Calculated properties

Formula	System	Method	Remark	Bader charge of the reacting Si atom at the transition state [e]	Bader charge of the reacting N atom at the transition state [e]
amorphous SiO2 with 4.1 OH per nm²	reaction O-H* + SiMe2(nBu)(NMe2) → O-SiMe2(nBu)* + HNMe2 (SiMe2(nBu)(NMe2) = butyl(dimethylamino)dimethylsilane), 1.45 nm² cell	r2SCAN+rVV10	one patch of a glass that a learned potential made; the slab has a lower form	2.98	-1.18